DFT results

Crystal; Theory; Remark; Result
HfN on nitride planes Al·Al·Al·Al·Al·Al·Al·Al·Al·Al on GaN at −2% strain, In in channel plane 2; LDA; planes in order from the GaN; "min. buckling of a nitride atomic layer 0.57 angstrom; depth of the two-dimensional electron gas 3.40 angstrom; subband spacing 1.10 eV"
NbN on nitride planes Al·Al·Al·Al·Al·Al on GaN at −0.5% strain, In in channel plane 4; PBE; planes in order from the GaN; "min. buckling of a nitride atomic layer 0.59 angstrom; depth of the two-dimensional electron gas 8.04 angstrom"
Hf on nitride planes Al·Al·Al·Ga·Al·Al on GaN at −0.6% strain, In in channel plane 2; LDA; planes in order from the GaN; "min. buckling of a nitride atomic layer 0.56 angstrom; depth of the two-dimensional electron gas 3.37 angstrom"